Simulation summary

At the r2SCAN+rVV10 level, an Au(111)/TeO2(100) stack (remark: this method failed a lab check: a work of adhesion's change between two substrates) shows an interfacial cleavage energy of 0.36 J m⁻², a work of adhesion Wad (at most 2γ_metal) of 0.36 J m⁻² and a Young–Dupré contact angle of 135 deg.